First-principles data

Crystal, Space group, Case, Theory, Result
arsenopyrite-type CoSb2(001), -, no spin, r2SCAN, surface energy 0.94 J/m^2
Ti2Ge2SbTe, P4/nmm, -, r2SCAN, shear modulus of elasticity 44 GPa; Young's modulus (Y) 102 GPa
Y3NiPd, R-3, -, r2SCAN, shear modulus of elasticity 9 GPa; Young's modulus (Y) 27 GPa
BeTiN2, Pna21, -, r2SCAN, formation enthalpy -1.41 eV per atom